Calculated properties

InCu2Sc2(101) surface (P4/mbm, no. 127), 12.3 Å thick film by r2SCAN meta-GGA => calculated energy band gap 0.0 eV
YSc2PtGa3Ge2 (Amm2), (010) surface, 11.9 Å film by r2SCAN+SOC => calculated energy band gap 0.0 eV
Co2TeO3Cl2 (P21/m, no. 11) by N12 => calculated energy band gap 0.3 eV
Pr2NBi(100) surface (P4/nmm, no. 129), 4.6 Å thick film by r2SCAN meta-GGA => calculated energy band gap 0.5 eV